Simulation summary

NbInS2 (P-6m2), (11-20)-oriented surface, 8.2 Å thick layer by HSE12s (remark: doubtful: it includes the strain energy of another functional's geometry) → E_surf 1.2 J m⁻²
Sc3Pd2Zn3 (P-62m), (10-10)-oriented surface, 11.9 Å thick layer by DFT (r2SCAN) → E_surf 1.6 J m⁻²
Nb10Mo (C2/m), (001) surface, 12.3 Å film by r2SCAN+SOC (remark: doubtful: it includes the strain energy of another functional's geometry) → E_surf 2.5 J m⁻²
BaSr2Cu (R-3m), (11-20) surface, 10.9 Å film by DFT (r2SCAN) → E_surf 0.5 J m⁻²
Sr2La4Sn3O2 (I4/mmm), (101)-oriented surface, 4.8 Å thick layer by vdW-DF-C09 (remark: doubtful: it includes the strain energy of another functional's geometry) → E_surf 0.9 J m⁻²
Ir6Al2B (Fm-3m), (111) surface, 13.6 Å film by DFT (r2SCAN) → E_surf 2.4 J m⁻²
Rh3Cu (I4/mmm), (100) surface, 5.6 Å film by DFT (PBEsol) → E_surf 2.5 J m⁻²
BaScAuTe3 (P21/m), (110)-oriented surface, 11.5 Å thick layer by DFT (r2SCAN) → E_surf 0.4 J m⁻²
Ga3P2As (Cc), (010)-oriented surface, 17.5 Å thick layer by DFT (r2SCAN) → E_surf 0.8 J m⁻²
NbSiSb (P4/nmm), (100)-oriented surface, 3.6 Å thick layer by r2SCAN+SOC → E_surf 1.6 J m⁻²
rocksalt scandium arsenide (Fm-3m), (001)-oriented surface, 8.1 Å thick layer by DFT (LDA) (remark: doubtful: it includes the strain energy of another functional's geometry) → E_surf 0.9 J m⁻²
Fe4Ir (I4/m), (110)-oriented surface, 4.6 Å thick layer by hybrid DFT (HSE06) (remark: doubtful: it includes the strain energy of another functional's geometry) → E_surf 2.2 J m⁻²